Calculated properties

crystal  symmetry  system  method  remark  result
CuSbAs2  I-42d  -  r2SCAN with spin–orbit coupling  The undoped crystal's own electrons and holes change the coefficient by 10 μV/K or more up to 10²⁰ per cm³ at 300 K, up to 10²⁰ at 600 K and up to 10²¹ at 900 K, and the second set's often at heavier doping and lower temperature too. Those values hang on the overlap, and on giving electrons and holes the same relaxation time. r2SCAN can close a real gap. HSE06 gives these bands no gap  undoped Seebeck coefficient with scattering by density of states (300 K) 1 μV/K; undoped Seebeck coefficient with scattering by density of states (600 K) 9 μV/K; undoped Seebeck coefficient with scattering by density of states (900 K) 18 μV/K
Bi2O2(SO4)  C2/c  at 300 K  r²SCAN  -  lattice thermal conductivity (a) 0.95 W/(m K); lattice thermal conductivity (b) 1.2 W/(m K); lattice thermal conductivity (c) 1.7 W/(m K)
CuAl3Se5  P1, triclinic  -  r²SCAN  signs depend on the cell's orientation  Pockels coefficient (r31) -1.12 pm/V; Pockels coefficient (r21) 1.08 pm/V; Pockels coefficient (r53) -1.07 pm/V; Pockels coefficient (r41) 1.03 pm/V; Pockels coefficient (r62) 1.01 pm/V; Pockels coefficient (r63) 1.00 pm/V
Cs3MnO3  P-1  -  r2SCAN+U  without LO-TO splitting  highest zone-center phonon frequency 601 cm-1
MgInGaSe4  I-4, tetragonal  -  HSE  -  electronic permittivity 5.65; refractive index 2.38; birefringence 0.047; reflectance below the gap 0.166; electronic polarisability 27.4 Å³ per formula unit
BaMgO2  P3121, trigonal  electrons in the conduction band  r2SCAN with spin–orbit coupling  -  Seebeck coefficient at 600 K (doping 1e+18 per cm³) -485 μV/K; Seebeck coefficient at 600 K (doping 1e+19 per cm³) -290 μV/K; Seebeck coefficient at 600 K (doping 1e+20 per cm³) -118 μV/K
corundum-type Mg4Ta2O9  -  -  r²SCAN  -  electronic permittivity 3.59; ionic permittivity 8.33; refractive index 1.89; birefringence 0.019; reflectance below the gap 0.096; electronic polarisability 17.9 Å³ per formula unit
Cs2KMn3F12  C2/c, monoclinic  -  HSE  -  electronic permittivity 2.28; refractive index 1.51; birefringence 0.024; reflectance below the gap 0.041; electronic polarisability 21.3 Å³ per formula unit
Mg3Ta6O11  P-3m1  -  r2SCAN with spin–orbit coupling  The undoped crystal's own electrons and holes change the coefficient by 10 μV/K or more up to 10¹⁹ per cm³ at 600 K and up to 10²⁰ at 900 K, and the second set's often at heavier doping and lower temperature too. Those values, of which some even have their sign reversed, hang on the gap, and on giving electrons and holes the same relaxation time. r2SCAN usually makes a gap too narrow. HSE06 gives these bands a gap of 1.17 eV  undoped Seebeck coefficient (a, 300 K) 20 μV/K; undoped Seebeck coefficient (a, 600 K) 11 μV/K; undoped Seebeck coefficient (a, 900 K) -2 μV/K; undoped Seebeck coefficient (c, 300 K) -468 μV/K; undoped Seebeck coefficient (c, 600 K) -360 μV/K; undoped Seebeck coefficient (c, 900 K) -296 μV/K
Ta2NiSe5  Cmcm  -  r2SCAN+rVV10  -  calculated band gap with spin-orbit coupling 0.00 eV
AgCuIn2Te4  I-4, tetragonal  -  r2SCAN+rVV10 and r2SCAN  -  mean longitudinal polar phonon 20 meV
Cs3Bi2Cl9  P-3m1, trigonal  -  r2SCAN and r2SCAN+rVV10  -  static dielectric constant 8.6
CsCl-type SrS  -  -  r²SCAN  -  isochoric specific heat at 298 K 0.399 J/(g K)
Pr3Si2S8I  C2/c  -  r²SCAN  -  vibrational free energy (50 K) 41 meV/atom; vibrational free energy (100 K) 38 meV/atom; vibrational free energy (200 K) 20 meV/atom; vibrational free energy (298 K) -7 meV/atom; vibrational free energy (600 K) -130 meV/atom; vibrational free energy (1000 K) -351 meV/atom
CaV(CO3)2  R-3, rhombohedral  -  r2SCAN+U  -  isochoric specific heat at 298 K 0.734 J/(g K)
ScTi2N2  Immm  -  r²SCAN  -  rms displacement at 298 K (N, a) 0.060 Å; rms displacement at 298 K (N, b) 0.058 Å; rms displacement at 298 K (N, c) 0.065 Å